[DFT (r2SCAN)] Mg3Ga2Te4O18 (R32): net magnetization = 0.00 μB/atom